HSE06 with spin–orbit coupling predicts that p-type carriers in tetragonal LiRh2Si2 (P4/mbm) has a Seebeck coefficient at 300 K (doping 1e+18 per cm³) of 1 μV/K, a Seebeck coefficient at 300 K (doping 1e+19 per cm³) of 1 μV/K, a Seebeck coefficient at 300 K (doping 1e+20 per cm³) of 1 μV/K and a Seebeck coefficient at 300 K (doping 1e+21 per cm³) of 2 μV/K.
r2SCAN with spin–orbit coupling gives p-type carriers in orthorhombic NaAlP2S6 (Fdd2) a Seebeck coefficient at 300 K (doping 1e+18 per cm³) of 736 μV/K, a Seebeck coefficient at 300 K (doping 1e+19 per cm³) of 538 μV/K, a Seebeck coefficient at 300 K (doping 1e+20 per cm³) of 340 μV/K and a Seebeck coefficient at 300 K (doping 1e+21 per cm³) of 145 μV/K.
r2SCAN with spin–orbit coupling predicts that conduction-band electrons in cubic AgNbO3 (Pm-3m) has a Seebeck coefficient at 300 K (doping 1e+18 per cm³) of -577 μV/K, a Seebeck coefficient at 300 K (doping 1e+19 per cm³) of -380 μV/K, a Seebeck coefficient at 300 K (doping 1e+20 per cm³) of -196 μV/K and a Seebeck coefficient at 300 K (doping 1e+21 per cm³) of -63 μV/K.
HSE06 with spin–orbit coupling gives p-type carriers in orthorhombic MgSiN2 (Pna2_1) a Seebeck coefficient at 300 K (doping 1e+18 per cm³) of 636 μV/K, a Seebeck coefficient at 300 K (doping 1e+19 per cm³) of 439 μV/K, a Seebeck coefficient at 300 K (doping 1e+20 per cm³) of 247 μV/K and a Seebeck coefficient at 300 K (doping 1e+21 per cm³) of 95 μV/K.
HSE06 with spin–orbit coupling predicts that conduction-band electrons in rhombohedral SbSiSe3 (R-3) has a Seebeck coefficient at 300 K (doping 1e+18 per cm³) of -290 μV/K, a Seebeck coefficient at 300 K (doping 1e+19 per cm³) of -122 μV/K, a Seebeck coefficient at 300 K (doping 1e+20 per cm³) of -59 μV/K and a Seebeck coefficient at 300 K (doping 1e+21 per cm³) of -53 μV/K.
r2SCAN with spin–orbit coupling gives p-type carriers in trigonal Ba2H3Br (P-3m1) a Seebeck coefficient at 300 K (doping 1e+18 per cm³) of 490 μV/K, a Seebeck coefficient at 300 K (doping 1e+19 per cm³) of 293 μV/K, a Seebeck coefficient at 300 K (doping 1e+20 per cm³) of 108 μV/K and a Seebeck coefficient at 300 K (doping 1e+21 per cm³) of 13 μV/K.
r2SCAN with spin–orbit coupling gives holes in AgGaOS (P21/c) (remark: The undoped crystal's own electrons and holes change the coefficient by 10 μV/K or more up to 10¹⁸ per cm³ at 900 K, and the second set's often at heavier doping and lower temperature too. Those values hang on the gap, and on giving electrons and holes the same relaxation time. r2SCAN usually makes a gap too narrow. HSE06 gives these bands a gap of 1.91 eV) a Seebeck coefficient at 300 K (doping 1e+18 per cm³) of 716 μV/K, a Seebeck coefficient at 300 K (doping 1e+19 per cm³) of 517 μV/K, a Seebeck coefficient at 300 K (doping 1e+20 per cm³) of 321 μV/K and a Seebeck coefficient at 300 K (doping 1e+21 per cm³) of 136 μV/K.
r2SCAN with spin–orbit coupling predicts that conduction-band electrons in orthorhombic SrGa2Se2S2 (Cccm) has a Seebeck coefficient at 300 K (doping 1e+18 per cm³) of -389 μV/K, a Seebeck coefficient at 300 K (doping 1e+19 per cm³) of -200 μV/K, a Seebeck coefficient at 300 K (doping 1e+20 per cm³) of -70 μV/K and a Seebeck coefficient at 300 K (doping 1e+21 per cm³) of -34 μV/K.